Calculated properties

LAK on r2SCAN geometries predicts that an O atom (bonded to 1 In, 1 Ga and 1 Zn; 3.83 Å from the defect) at interstitial H (charge +1; as a hydroxyl; nearest metals Ga at 2.4 Å, Zn at 2.6 Å, Ga at 3.2 Å, In at 3.2 Å and Ga at 3.4 Å) in low-density non-crystalline InGaZnO$_4$ (mass density 4.75 g/cm³) (remark: such values missed their lab check; a learned potential made the glass; includes a lasting rearrangement of the glass) has a ¹⁷O NMR quadrupolar coupling parameter C_Q of 4.68 MHz.
HSE06 on r2SCAN geometries gives an O atom (bonded to 4 In; 3.21 Å from the defect) at an O vacancy (charge +2; the missing O was bonded to 2 In and 1 Zn; nearest metals Zn at 2.0 Å, In at 2.4 Å, In at 2.5 Å, In at 3.4 Å and In at 3.5 Å) in amorphous In-Ga-Zn-O (In:Ga:Zn = 5:1:3) (remark: such values missed their lab check; a learned potential made the glass) a ¹⁷O NMR quadrupolar coupling parameter C_Q of -2.85 MHz.
LAK on r2SCAN geometries predicts that an O atom (of a hydroxyl; neighbours Zn at 1.92 Å (which has 4 O), In at 2.18 Å (5 O); H at 0.990 Å; 0.99 Å from the defect) at interstitial H (charge +1; as a hydroxyl; nearest metals Zn at 2.4 Å, In at 2.5 Å, Ga at 2.5 Å, Ga at 2.5 Å and Zn at 2.6 Å) in amorphous In-Ga-Zn-O (In:Ga:Zn = 2:1:2) (remark: such values missed their lab check; a learned potential made the glass) has a ¹⁷O NMR quadrupolar coupling parameter C_Q of -5.42 MHz and an EFG asymmetry parameter η of 0.23.
LAK on r2SCAN geometries predicts that an O atom (bonded to 2 In and 1 Ga; 2.80 Å from the defect) at interstitial H (charge -1; as H on metal; nearest metals In at 1.8 Å, In at 2.0 Å, Ga at 2.8 Å, In at 3.0 Å and Ga at 3.7 Å) in amorphous In-Ga-O with In:Ga = 3:1 (remark: such values missed their lab check; a learned potential made the glass; usually not the lowest form at this charge) has a ¹⁷O NMR quadrupolar coupling parameter C_Q of 4.27 MHz.